Calculations on lanthanum oxyiodide/PtSSe bilayer with r2SCAN+rVV10 with HSE06 band edges (remark: this method failed a lab check: barrier for holes) yield an Ev(PtSSe) - Ev(LaOI) of 1.02 eV.